Calculated properties

compound  system  theory  remark  electron barrier change ΔΦ_n upon polarization switching (away from the electrode minus toward it) [eV]
ferroelectric o-phase (Pca21) Hf₀.₅Zr₀.₅O₂ (001) layer between two grounded Ti-terminated TiN (111) contacts  8 cation planes thick, ordered alloy, rock-salt TiN strained to fit the film, abrupt single-domain model, polarization counted from cubic fluorite, with 1/2 O removed and 1/2 N added for each outermost cation at its top interface, at the top electrode  LDA on r2SCAN+rVV10 geometries  the same calculation in r2SCAN+rVV10 missed its lab check; includes any change in the interface's bonding  0.55